Calculated properties

With r2SCAN, we obtain for Ga2CuIr [Fm-3m] a net magnetic moment μ of 0.00 μ_B/atom.
With r2SCAN, we obtain for Al15NiMg8O32 [R-3m] a net magnetic moment μ of 0.05 μ_B/atom.
Calculations on GeMoO4 [I4_1md] with HSE06 (remark: the magnetic order is undecided) yield a net magnetic moment μ of 0.33 μ_B/atom.
Calculations on Li3SbS4 [Pmn21] with r2SCAN yield a net magnetic moment μ of 0.00 μ_B/atom.